Simulation summary

CaZr4Se8 in R-3m by r2SCAN+rVV10 → heat of formation -1.7 eV/atom
BiSbTe3 in No. 160 by HSE06 → computed energy gap 0.6 eV
sodium lead selenide NaPb31Se32 in No. 221 by r2SCAN+rVV10 → net magnetization 0.0 μB/atom
mercury tin selenide HgSnSe in No. 67 by r2SCAN+rVV10 → net magnetization 0.0 μB/atom
intermetallic Ta8Os (1 1 0) in No. 139 by r2SCAN (remark: on the Ta2Os side of (110), nearest to Ta) → activation barrier Ea for H2(ads) dissociation calculated with the r2SCAN functional 0.01 eV, r2SCAN final-state (FS) energy of H2 split into neighbouring adsorbates -2.27 eV, r²SCAN transition state energy for dissociative chemisorption of H2 -0.25 eV
intermetallic Pr2Pt5Cu5 in No. 47 by r2SCAN → bulk modulus K 162 GPa
yttrium silver silicide Y5Ag2Si2 in No. 64, (1 0 0) surface plane by r2SCAN → γ_surf 1.1 J m-2
strontium rhodium aluminum silicide SrRhAl4Si2 in No. 123 by r2SCAN → mass density 4.01 g/cm^3, energy above the convex hull of competing phases -23 meV per atom, cohesive energy per atom 4.45 eV/atom, density of states at the Fermi level 0.20 per eV per atom
Mg2SnGeP4 in I-4 by HSE06 → cell volume per atom 23 Å³/atom
SbSiTe3 in No. 148 by r2SCAN → cell volume per atom 34 Å³/atom
silver mercury oxide Ag2HgO2 in No. 96, neutral vacant O site, O-rich conditions by r2SCAN → formation energy E_f 1.1 eV
thallium cyanamide (Tl2CN2) in No. 2, (0 1 -1) surface plane by r2SCAN+rVV10 → semilocal EA 2.71 eV, ionisation potential from a semi-local functional 4.47 eV